DFT results

tetragonal P42/nmc HfO2 with In and Ta substituting 12.5% and 12.5% of the cations, respectively, fully relaxed, single Hf24In4Ta4O64 SQS by HSE06 on r²SCAN+rVV10 geometries (remark: not checked against measurements; the tetragonal cell is distorted, and is tetragonal only on average) => calculated band gap E_g (counting any defect levels) 5.29 eV
polar orthorhombic Hf0.5Zr0.5O2 with Si substituting for 6.25% of the cations, Hf15Zr15Si2O64 SQS supercell, one configuration, matched to the polar phase's (111) plane at -1% biaxial strain, own lowest-energy orientation by HSE06 on r²SCAN+rVV10 geometries (remark: not checked against measurements) => calculated band gap E_g (counting any defect levels) 5.73 eV
Pca21-phase ZrO2 doped with 6.25% La and 6.25% Ga (cation-site basis) and containing 3.12% compensating O vacancies (O-site basis), fully relaxed, single Zr28La2Ga2O62 SQS by PBEsol (remark: not checked against measurements; the polar phase is strongly distorted) => calculated band gap E_g (counting any defect levels) 3.54 eV
Lu-substituted AlN in the layered hexagonal phase, kept flat, with Lu at 16.7% cation-site occupancy, on a wurtzite-phase (0001) template at -2% epitaxial strain, single quasirandom Al40Lu8N48 supercell by LDA (remark: the same calculation in HSE06 missed its lab check) => calculated band gap E_g (counting any defect levels) 2.15 eV
perovskite-phase SrTiO3 with Zn occupying 1 of the Sr sites in 8 formula units, stress-free, space group Amm2 by r²SCAN+rVV10 (remark: not checked against measurements) => calculated band gap E_g 2.60 eV
periodic anatase TiO2/HfO2 (001) heterostructure, 1/1 cation-layer period, stress-free, C2 symmetry by DD-PBE0 on r²SCAN+rVV10 geometries (remark: not checked against measurements) => calculated band gap E_g 4.29 eV
anatase TiO2 with 1 Ga for Ti and 1 V for Ti in 8 formula units, lowest arrangement found, stress-free, space group P-42m by r²SCAN+rVV10 (remark: not checked against measurements) => calculated band gap E_g 2.29 eV
antipolar orthorhombic Pbca HfO2 with cation fractions of 12.5% aluminum and 12.5% tantalum, fully relaxed, single Hf24Al4Ta4O64 SQS by LDA (remark: not checked against measurements) => calculated band gap E_g (counting any defect levels) 3.48 eV
polar orthorhombic (Pca21) HfO2 with Mg on 3.12% of the cation sites and compensating vacancies on 1.56% of the O sites, stress-free, one quasi-random Hf31MgO63 cell, uniform polarization reversal through the tetragonal structure by HSE06 on r²SCAN+rVV10 geometries => calculated band gap E_g (at the transition state) 5.88 eV
calcium- and vanadium-codoped wurtzite AlN, with 8.33% and 4.17% of cation sites occupied, respectively, fully relaxed, single Al42Ca4V2N48 SQS by LDA (remark: the same calculation in HSE06 missed its lab check) => calculated band gap E_g (counting any defect levels) 1.14 eV
vacancy-compensated Ca-doped Pca2₁ HfO2, Ca on 3.12% of cation sites and vacancies on 1.56% of O sites, film orientation (001), biaxial strain -2%, one Hf31CaO63 SQS, switching path: uniform, via tetragonal by HSE06 on r²SCAN+rVV10 geometries => calculated band gap E_g (at the transition state) 5.70 eV
Ga,F-codoped t-Hf0.5Zr0.5O2 (P42/nmc) with 6.25% Ga on the cation sublattice and 3.12% F on the anion sublattice, fully relaxed, single Hf15Zr15Ga2O62F2 SQS by HSE06 on r²SCAN+rVV10 geometries (remark: not checked against measurements) => calculated band gap E_g (counting any defect levels) 5.90 eV
tetragonal P42/nmc HfO2 with Gd substituting 6.25% of the cation sites and charge-compensating vacancies on 1.56% of the O sites, Hf30Gd2O63 SQS supercell, one configuration, matched to the polar phase's (111) plane at +2% biaxial strain, own lowest-energy orientation by r2SCAN (remark: not checked against measurements; the tetragonal cell is distorted, and is tetragonal only on average; 4f levels left out) => calculated band gap E_g (counting any defect levels) 4.84 eV
wurtzite-structure AlN with 4.17% of its cation sites occupied by Sb, fully relaxed, single Al46Sb2N48 SQS by PBEsol (remark: the same calculation in HSE06 missed its lab check) => calculated band gap E_g (counting any defect levels) 1.97 eV
tetragonal (P42/nmc) ZrO2 co-doped with La on 6.25% and Gd on 6.25% of the cation sites, with compensating vacancies on 3.12% of the O sites, fully relaxed, single Zr28La2Gd2O62 SQS by HSE06 (remark: not checked against measurements; 4f levels left out) => calculated band gap E_g (counting any defect levels) 5.54 eV
w-AlN:(Hf,C) with Hf substituting 8.33% of cations and C substituting 8.33% of anions, σ = 0, Al44Hf4C4N44 SQS (one configuration), lowest path found for P reversal of 48 f.u., no constraint on the path by HSE06 on r²SCAN+rVV10 geometries => calculated band gap E_g (at the transition state) 4.16 eV